Calculated properties

1. tetragonal thallium plutonium selenide (TlPuSe4) (P4/nbm, no. 125): r2SCAN+rVV10 effective hole mass parallel to the ab plane 1.6 m₀, hole eff. mass (c direction) 8.5 m₀
2. rhombohedral cesium rubidium manganese chloride (Cs2RbMn3Cl9) (R-3m, no. 166): r2SCAN+U+rVV10 effective hole mass parallel to the ab plane 4.7 m₀
3. CsKSnO3 (C2/c): r²SCAN hole eff. mass (c direction) 0.98 m₀, hole effective mass perpendicular to the bc plane 40 m₀, hole effective mass along b 42 m₀
4. monoclinic gallium telluride (GaTe) (C2/m, no. 12): r2SCAN+rVV10 effective mass of holes at an angle of 10° to [10−1] 0.14 m₀, hole effective mass along b 0.61 m₀, effective mass of holes at an angle of 17° to [101] 0.80 m₀; vs measured: GaTe (monoclinic, C2/m): hole mass = 1.34 m_e
5. monoclinic platinum fluoride (PtF4) (P2/c, no. 13): r2SCAN+rVV10 [101] hole mass 3.6 m₀, hole effective mass along b 4.2 m₀
6. YBiS3 (P21/m): r2SCAN+rVV10 hole effective mass perpendicular to the bc plane 0.43 m₀, hole eff. mass (c direction) 0.94 m₀, hole effective mass along b 1.7 m₀
7. triclinic lead yttrium oxide (PbY6O12) (P-1, no. 2): r²SCAN effective mass of holes at an angle of 4° to [011] 1.8 m₀, effective mass of holes at an angle of 9° to [1−11] 5.4 m₀, m_h at 24° to the (100) plane normal 8.0 m₀
8. Ba2(C3O3N3)(OCN) (P-1): r²SCAN hole effective mass at 20° from the a axis 13 m₀, effective mass of holes at 20° to the ac-plane normal 23 m₀, hole effective mass at 12 degrees from the crystallographic c direction 26 m₀
9. Rb2Te2 (Pbam): r2SCAN+rVV10 hole eff. mass (c direction) 0.34 m₀, hole effective mass along b 1.2 m₀, hole effective mass along a 1.5 m₀
10. monoclinic potassium lanthanum bismuth sulfide (K3LaBi2S6) (C2/m, no. 12): r2SCAN+rVV10 hole effective mass along b 1.1 m₀, hole effective mass along a 1.1 m₀
11. rhombohedral yttrium indium gallium chloride (YInGa2Cl6) (R3, no. 146): r2SCAN+rVV10 effective hole mass parallel to the ab plane 3.2 m₀, hole eff. mass (c direction) 2.6 m₀
12. CsCuPSe3 (P21/c): r2SCAN+rVV10 hole effective mass at 5° from the normal to the ab plane 1.1 m₀, hole effective mass along b 1.7 m₀, hole effective mass at 5° from the a axis 2.5 m₀
13. K2NiSb2 (Cmcm): r2SCAN+rVV10 hole eff. mass (c direction) 1.1 m₀
14. ZrV(PO4)2 (C2/m): r2SCAN+U hole effective mass along a 20 m₀, hole effective mass along b 46 m₀
15. FeMoO4 (C2): r2SCAN+U hole effective mass at 20° from the normal to the ab plane 24 m₀
16. orthorhombic BaB4S7 (Pmn21, no. 31): r²SCAN hole eff. mass (c direction) 0.67 m₀, hole effective mass along a 2.8 m₀, hole effective mass along b 5.2 m₀
17. tetragonal ordered ZnSn0.5Ge0.5N2 (I-4, no. 82): r²SCAN effective hole mass parallel to the ab plane 1.2 m₀, hole eff. mass (c direction) 1.0 m₀
18. Tl3Tb2YTe6 (C2/m): r2SCAN+rVV10 hole effective mass m_h* normal to the (001) plane 0.16 m₀, hole effective mass along a 0.27 m₀, hole effective mass along b 0.27 m₀
19. orthorhombic cesium silver copper chloride (CsAgCu2Cl4) (I222, no. 23): r2SCAN+rVV10 hole effective mass along b 1.5 m₀, hole eff. mass (c direction) 2.1 m₀, hole effective mass along a 3.6 m₀
20. CrB2O6 (Ibam): r²SCAN hole eff. mass (c direction) 1.4 m₀, hole effective mass along b 11 m₀, hole effective mass along a 26 m₀
21. TlNiIrCl6 (P312): r2SCAN+U+rVV10 effective hole mass parallel to the ab plane 4.2 m₀, hole eff. mass (c direction) 2.8 m₀
22. monoclinic yttrium telluride (Y2Te3) (C2/m, no. 12): r2SCAN+rVV10 hole effective mass m_h* normal to the (001) plane 0.43 m₀, hole effective mass along a 0.52 m₀, hole effective mass along b 0.54 m₀
23. monoclinic NaGa(NH2)4 (P21/c, no. 14): r2SCAN+rVV10 hole effective mass along b 5.7 m₀, hole effective mass at 11° from the a axis 8.6 m₀, hole effective mass at 11° from the normal to the ab plane 21 m₀
24. monoclinic barium bismuth gallium oxide (BaBi2Ga2O7) (C2, no. 5): r²SCAN m_h at 3° to the (100) plane normal 3.0 m₀, hole effective mass at 3 degrees from the crystallographic c direction 5.7 m₀, hole effective mass along b 8.6 m₀